[r2SCAN on HSE06 geometries] corundum (Al2O3), silicon–lanthanum defect pair (SiAl–LaAl), charge 0, spin 1/2, about C1 symmetry, nucleus: Al with 6 O at 1.71 to 2.05 Å, 3.91 Å from the atom with the most spin (remark: this charge is never the stable one; the isotropic part lacks core polarization): ²⁷Al isotropic hyperfine coupling constant = 51.1 MHz, axial part b of the aluminum-27 hyperfine interaction (A∥ = A_iso + 2b) = 2.67 MHz
[DD-PBE0 on HSE06 geometries] AlN, zinc–beryllium defect pair (ZnAl–BeAl), charge +1, spin 3/2, about Cs symmetry, nucleus: Al with 4 N at 1.87 to 1.90 Å, 1.89 Å from the atom with the most spin, mean of 2 alike (remark: a lower, rearranged state exists; a state with opposed spins is lower; the ground state is unsure; the isotropic part lacks core polarization): ²⁷Al isotropic hyperfine coupling constant = -9.04 MHz, axial part b of the aluminum-27 hyperfine interaction (A∥ = A_iso + 2b) = 0.37 MHz